First-principles data

Formula & Space group & Theory & Remark & Average Fermi velocity [10⁵ m/s] \\
\hline
CuNi & P-6m2 & GGA-PBE & - & 3.303 \\
hexagonal ZrN & #194 & GGA-PBE & doubtful & 4.580 \\